Calculated properties

formula & symmetry & case & functional & volume [Å³/atom] \\
\hline
Cu$_2$SnCl$_6$ & R$\bar{3}$, no. 148 & - & PET-OMat-S+D3(BJ) (machine-learned potential) & 22.7 \\
ordered Mg$_{0.75}$Zn$_{0.25}$S & R3m, no. 160 & - & r2SCAN meta-GGA & 21.8 \\
KTlInTaSe4 & I222 & - & HSE06 hybrid DFT & 32.2 \\
VRhZn & P4/nmm, no. 129 & (001)-plane biaxial strain: -2% & HSE06 hybrid DFT & 13.3 \\